DFT results

strontium dialuminate [Pmn2_1, orthorhombic] by HSE06 => calculated direct gap Eg^dir 5.92 eV, calculated band-gap energy (incl. SOC) 5.76 eV; vs measured: SrAl4O7 (C2/c): optical gap = 5.11 eV (powder, doped with 15% Dy3+, combustion synthesis, UV absorption)
Mo3(PO4)4 [P2_1/c, monoclinic] by HSE06 => calculated direct gap Eg^dir 1.82 eV